Calculated properties

Q: What does HSE06 give for Cl₂IK₇O₂ (No. 139)?
A: The computed E_g^dir is 2.13 eV, the computed E_g^SOC is 2.12 eV and the computed SOC-corrected minimum direct gap is 2.12 eV.